First-principles data

Task: estimate the r²SCAN+rVV10 shifted to the HSE06 gap result for C4H14F5InN2 in Ibam, No. 72.
Answer: absorption threshold for vertical transitions at α = 1 μm⁻¹ 7.58 eV, computed offset of the absorption onset above the band gap 0.10 eV, absorption threshold for vertical transitions at α = 10 μm⁻¹ 8.02 eV, direct-transition absorption coefficient α(589 nm) 0.00 per μm and theoretical maximum power conversion efficiency of a 0.5 μm thick solar cell from direct absorption 0.0 %